| formula | symmetry | functional | cell length a [Å] | c [Å] | theoretical density [g/cm3] | ⟨d_NN⟩ [Å] | smallest interatomic separation [Å] |
|---|---|---|---|---|---|---|---|
| W2IrRh intermetallic | I4/mmm, #139 | r²SCAN | 3.888 | 7.806 | 18.65 | 2.749 | 2.749 |